Within GGA-PBEsol, beta-cesium lead bromide (uniaxially strained by -1% along [001]) is found to have an electron effective mass of 0.21 mₑ.
Within SCAN, Ag3P11 in Cm is found to have an electron effective mass of 0.51 mₑ.
Hf$_4$SnS$_9$Se in P3m1, trigonal (under 6 GPa pressure) was studied in HSE06+D3, where its electron effective mass equals 0.49 mₑ.
Within HSE06+D3, C$_5$H$_6$N$_2$S$_5$ in P-1, triclinic (remark: doubtful) is found to have an electron effective mass of 1.35 mₑ.
Within rev-vdW-DF2, Ga$_3$Se$_2$S in P3m1, trigonal (biaxial ε$_∥$ = +0.75%, (0001) plane) is found to have an electron effective mass of 0.13 mₑ.
Ca$_5$BiPO$_2$ in Cm, monoclinic was studied in mBEEF (remark: doubtful), where its electron effective mass equals 0.54 mₑ.
spinel-type lithium molybdate was studied in LDA, where its electron effective mass equals 2.19 mₑ.
Within GGA-PBEsol, MgZn3SeTe3 in R3m (on the lattice of MgCd3SeTe3) is found to have an electron effective mass of 0.07 mₑ.